monoclinic Nd2VO4(PO4) in Pc, temperature: 300 by r2SCAN meta-GGA -> lattice thermal conductivity along c at 300 K by the Boltzmann equation in r2SCAN 2.64 W/(m K)
Ho3BiO3 in C2/m, temperature: 300 by r2SCAN meta-GGA -> lattice thermal conductivity along c at 300 K by the Boltzmann equation in r2SCAN 1.60 W/(m K)
trigonal Li2Zn3Mo4N8 in P-3m1, temperature: 300 by r2SCAN meta-GGA -> lattice thermal conductivity along c at 300 K by the Boltzmann equation in r2SCAN 1.68 W/(m K)
spinel MgRh2O4, temperature: 300 by r2SCAN meta-GGA -> lattice thermal conductivity along c at 300 K by the Boltzmann equation in r2SCAN 55.21 W/(m K)
alpha-MgH2 in P42/mnm by r2SCAN meta-GGA -> lattice thermal conductivity along c at 300 K by the Boltzmann equation in r2SCAN 47.70 W/(m K)
Li2WO4-IV, temperature: 300 by r2SCAN meta-GGA -> lattice thermal conductivity along c at 300 K by the Boltzmann equation in r2SCAN 3.61 W/(m K)
cubic BAs in F-43m, temperature: 300 by r2SCAN meta-GGA -> lattice thermal conductivity along c at 300 K by the Boltzmann equation in r2SCAN 1404.5 W/(m K) [experiment: thermal conductivity = 1300 W/(m K) (zincblende, single crystal, 298 K)]
monoclinic SrBeF4 in P2_1/c, temperature: 300 by r2SCAN meta-GGA -> lattice thermal conductivity along c at 300 K by the Boltzmann equation in r2SCAN 1.24 W/(m K)
hexagonal CuRhO2 in P6_3/mmc, temperature: 300 by r2SCAN meta-GGA -> lattice thermal conductivity along c at 300 K by the Boltzmann equation in r2SCAN 86.60 W/(m K)